First-principles data

Within r²SCAN+rVV10, the reaction HfCp(NMe2)3 → C11H22HfN3* + H* (by C-H scission; HfCp(NMe2)3 = (cyclopentadienyl)tris(dimethylamido)hafnium) at a full inhibitor layer of butylamine (bound by BuNH2 → C4H10N* + ½ H2; 2.5 per nm²) on clean (0001) facet of Ru (A = 1.57 nm² per cell) (remark: the inhibitors move aside, over an unknown barrier) is found to have a Bader charge of the reacting Ru atom at the transition state of 0.05 e, a Bader charge of the reacting C atom at the transition state of 0.26 e and a Bader charge of the reacting H atom at the transition state of -0.09 e.
Within r2SCAN, a Zn atom (bonded to 4 O; 3.61 Å from the defect) at interstitial H (charge +1; as a hydroxyl; nearest metals Zn at 2.4 Å, Zn at 2.5 Å, Ga at 2.6 Å, In at 2.8 Å and Zn at 2.8 Å) in amorphous InGaZnO4 (cooled at 270 K/ps) (remark: not checked against measurements; a learned potential made the glass; includes a lasting rearrangement of the glass; without the cell's charged background, about 0.2 eV higher per unit of positive charge; with the core hole its sign may differ) is found to have an initial-state ΔBE(Zn 1s) vs. the Zn mean in the defect-free film of -0.01 eV and an initial-state Zn 1s core-level binding energy shift relative to the same atom in the defect-free structure of 0.01 eV.
Mg at an interstitial site in CaF2 (Fm-3m) was studied in DD-RSH-CAM (remark: a lower state may be missing; the guest may have taken a host atom's site; the carriers may be the host's own; the host's gap may be too wide; this method missed its lab check), where its charge-state transition level (2+/0) referenced to the VBM equals 11.00 eV and its charge-state transition level (2+/0) under the CBM equals 2.34 eV.
Within LAK + Landauer transport, the fcc Cu(111) / L12 Al3Sc(111) junction (stacking from bottom to top, 16:3 coincidence cell, strain ≤ 0.5%, close-packed rows rotated by 30° from one crystal to the next) (remark: the same calculation in r2SCAN missed its lab check on sharp joins of pure metals; an idealized interface) is found to have an areal resistance of 1.60 fΩ m², an average reflection probability R for electrons incident from the lower Cu side of 69.8 %, an averaged electron reflection probability from the overlying Al3Sc side of 37.3 % and a specific Landauer conductance (per unit area) of 0.3357 ×10¹⁵ S/m².